Within transition-state theory on HSE06-D3(BJ)//r2SCAN+rVV10, the reaction [C3H7O]* + Hf(NMe2)4 → NMe2* + [C3H7O]Hf(NMe2)3 (Hf(NMe2)4 = tetrakis(dimethylamido)hafnium) at a full inhibitor layer of isopropanol (bound by iPrOH + OH* → C3H7O* + H2O; 5.0 per nm²), less one molecule per cell, on amorphous HfO2 with 6.7 OH per nm² (1.19 nm² cell, gas at 10 Pa) (remark: not checked against measurements; an unconfirmed saddle; one patch of a glass that a learned potential made; with estimated vibrations) is found to have a log10 of the rate constant from the adsorbed state in s⁻¹ at 250 °C of -23.3.